| crystal | space group | theory | ratio of absorption cross-section to particle volume for a small sphere suspended in water at wavelengths of 400 to 700 nm [μm²/μm³] | ratio of absorption cross-section to particle volume for a small sphere suspended in water at wavelengths of 700 to 1350 nm [μm²/μm³] |
|---|---|---|---|---|
| TaNb4Cu4Si4 (tantalum niobium copper silicide) | I4/m, no. 87 | DFT-r2SCAN | 13 | 4.4 |